DFT results

1. ordered Ga0.5Al1.5NP (space group P3m1): DFT (LDA) formation energy -0.67 eV/atom
2. PbSiC (space group Cm): DFT-r2SCAN formation energy 0.59 eV/atom
3. Ga6AlBi7 (space group R3m): DFT-PBEsol formation energy 0.06 eV/atom
4. Cd4BeS4Se (space group R3m): MACE-MPA-0 (machine-learned potential) formation energy -0.62 eV/atom
5. MgAg2Sn (space group P4/mmm): PBEsol+SOC formation energy -0.15 eV/atom
6. Ca3Ag2Zn2P4 (space group P-3m1): DFT (LDA) (remark: doubtful: it includes the strain energy of another functional's geometry) formation energy -0.74 eV/atom
7. W2Ta5 (space group R-3m): DFT-HSE06 formation energy -0.07 eV/atom
8. TaCu5 (space group P-62m): DFT-r2SCAN formation energy 0.09 eV/atom
9. Rh2FeHf3 (space group P4/mmm): DFT-r2SCAN formation energy -0.66 eV/atom
10. Al2GaP3 (space group C222): DFT (LDA) formation energy -0.53 eV/atom
11. SnCs2Br4I2 (space group I4/mmm): rVV10 (remark: doubtful: it includes the strain energy of another functional's geometry) formation energy -1.44 eV/atom
12. Zr3Mg5 (space group I4/mmm): DFT-PBEsol formation energy 0.09 eV/atom
13. NiRhCaSi2 (space group I-4m2): DFT-PBEsol formation energy -0.82 eV/atom
14. NbHf3C4 (space group P4/mmm): DFT-HSE06 formation energy -0.97 eV/atom
15. r-BS (space group R-3m): SG4 (remark: doubtful: it includes the strain energy of another functional's geometry) formation energy -0.41 eV/atom
16. PdTaGe (space group P-6m2): PET-OMat-S (machine-learned potential) formation energy -0.30 eV/atom